crystal  space group  case  theory  result
NbFePt$_2$  P4/mmm, #123  -  HSE  lowest zone-centre optic mode frequency (negative when imaginary) 92.52 cm⁻¹
K3TlIn2I6  Cm  -  HSE  average distance from Tl to its 6 nearest neighbors 3.557 angstrom; average distance from In to its 6 nearest neighbors 3.543 angstrom
InGa2P2As  I-4m2  at 1 GPa  GW (G0W0 from r2SCAN)  calculated lowest direct bandgap 1.758 eV
ordered Ga$_{0.75}$Al$_{0.25}$N  I$\bar{4}$2m, #121  under uniaxial strain of -4.5% in the [001] direction, other dimensions fixed  CHGNet 0.3.0 (machine-learned potential)  lowest zone-centre optic mode frequency (negative when imaginary) 167.2 cm⁻¹